Computed values

* an O vacancy near the interface of Al2SiO5 on GaN(0001), 5.0 Å into the amorphous Al2SiO5 from interface 1, the Ga face, (0001), of GaN against Al2SiO5, at a site bonded to 2 Al + 1 Si: TASK (remark: one site in one model; shallow levels aren't counted; a lower structure may be missing) q(E_F = E_VBM), GaN 2 e, q (E_F at GaN CBM) 0.00 e
* an O vacancy with added H near the interface of SiO2 on the polar faces of GaN, 2.5 Å into the amorphous SiO2 from interface 1, the Ga face, (0001), of GaN against SiO2: DFT-HSE06 (remark: one site in one model; shallow levels aren't counted; the passivant doesn't stay bonded at the defect; the defect moves or rebonds away from this site) q(E_F = E_VBM), GaN 3 e, q (E_F at GaN CBM) -1 e
* gallium vacancy near the heterointerface of pseudomorphic Al0.25Ga0.75N grown on GaN(0001), interface 1 (Ga-polar (0001) GaN vs Al0.25Ga0.75N), 1.6 Å into Al0.25Ga0.75N, 4 N nearest neighbours: HISS (remark: one site in one model; shallow levels aren't counted; the defect moves or rebonds away from this site; a broken-symmetry spin state) q(E_F = E_VBM), GaN 4 e, q (E_F at GaN CBM) -3 e
* V_N–2H complex near the Al2O3/GaN(0001) interface, 1.5 Å deep in GaN, interface 1, Ga-face (0001) GaN/Al2O3: HISS (remark: one site in one model; shallow levels aren't counted; the passivant doesn't stay bonded at the defect; the defect moves or rebonds away from this site; includes a wider rearrangement of the stack; its depth differs with its charge) q(E_F = E_VBM), GaN 5 e, q (E_F at GaN CBM) -1 e
* Si dangling bond (backed by three N) after Br addition, near the interface of Si3N4 on the polar faces of GaN, N-face (000-1) GaN/a-Si3N4 interface 2, 1.0 Å into the Si3N4: HISS (remark: one site in one model; shallow levels aren't counted; a lower structure may be missing; the passivant doesn't stay bonded at the defect; the defect moves or rebonds away from this site; a nearby site is lower; a lower state of another sort isn't counted; its rebonding leaves an atom further out short of a bond) q(E_F = E_VBM), GaN 2 e, q (E_F at GaN CBM) 0.00 e
* near-interface O vacancy in HfO2/GaN(0001), 0.8 Å into amorphous HfO2 from interface 1 (Ga face, (0001), of GaN), site bonded to 1 Ga + 2 Hf: TASK (remark: one site in one model; shallow levels aren't counted; includes a wider rearrangement of the stack; a lower structure may be missing) q(E_F = E_VBM), GaN 2 e, q (E_F at GaN CBM) 0.00 e
* an Al vacancy near the interface of pseudomorphic Al0.5Ga0.5N on GaN(0001), 3.5 Å into the Al0.5Ga0.5N from interface 2, the N face, (000-1), of GaN against Al0.5Ga0.5N, at a site bonded to 4 N: TASK (remark: one site in one model; shallow levels aren't counted) q(E_F = E_VBM), GaN 0.00 e, q (E_F at GaN CBM) -3 e